Computed values

Cs3Ca2NpSe6 (C2/m) | r²SCAN+rVV10 | conduction-band effective mass along a: 1.4 m_e | conduction-band effective mass along b: 15 m_e
Fe₂Cl₃F (C2/m) | r²SCAN+U+rVV10 | iron 3d occupation number per atom: 6.2 | centroid of the occupied Fe 3d PDOS (E_VBM = 0): -3.54 eV | chlorine 3p occupation number per atom: 5.6 | centroid of the occupied Cl 3p PDOS (E_VBM = 0): -2.95 eV | fluorine 2p occupation number per atom: 5.7 | centroid of the occupied F 2p PDOS (E_VBM = 0): -5.14 eV